{"compound": "α-quartz SiO2", "system": "Al incorporated on the Si sublattice neighboring a F interstitial, total magnetization (μB): 0 for q = 0, 1 for q = -1", "method": "HISS", "remark": "the same atoms are lower as another defect; a lower electronic state was found; such values missed their lab check", "vertical optical emission energy, conduction band to defect, charge 0 before capture [eV]": 0.60, "vertical absorption energy for exciting a valence band electron to the defect at charge 0 [eV]": 8.38}
{"compound": "a single V adatom on Al(111)", "method": "r²SCAN+rVV10", "shortest adatom–Al bond length at the saddle point of the hop with the lowest activation energy [Å]": 2.59, "adatom height at the transition state of the easiest hop, relative to the clean surface's outermost atom [Å]": 1.96, "absolute Hirshfeld spin moment of the adatom at the saddle point of the easiest hop [μB]": 3.58}
{"compound": "aluminum diffusion in the Ru lattice", "method": "RPBE", "remark": "the same calculation in r2SCAN missed its lab check", "activation energy for migration of the Al–vacancy pair on Ru sites [eV]": 1.97}
{"compound": "wurtzite GaN with 8.33% Ca and 8.33% Si on the cation sublattice", "system": "(0001) film, in-plane biaxial strain -2%, a single quasi-random Ga40Ca4Si4N48 configuration, best (lowest) unconstrained path found for reversing P in 48 f.u.", "method": "r2SCAN meta-GGA", "remark": "not checked against measurements", "ferroelectric switching energy barrier [meV per formula unit]": 100.2}